{"formula": "a-SiO2 slab with a trimethylsilyloxy surface density of 2.1/nm² and a surface OH density of 2.1/nm²", "case": "etch step (*O)3Si(OH) + HF(g) + HF(g) → (*O)2SiF(OH) + *OH + HF(g) (HF breaking the Si-O back bond, with a second HF as the proton's relay), Si site with initial Si-O bond lengths of 1.60, 1.61, 1.62 and 1.65 Å, cleavage of the 1.60 Å bond, 1.45 nm² surface cell", "xc": "HSE06-D3(BJ)//r2SCAN+rVV10 with a ωB97M-V cluster correction", "remark": "not checked against measurements; one patch of a glass that a learned potential made; one site of one small amorphous model", "combined adsorption energy E_ads of both molecules in the pre-reaction complex (negative if favourable) [eV]": -0.98, "net energy change from isolated reactants to isolated products [eV]": 0.49, "reaction energy ΔE_r (free reactants to adsorbed products, desorption excluded) [eV]": 0.10}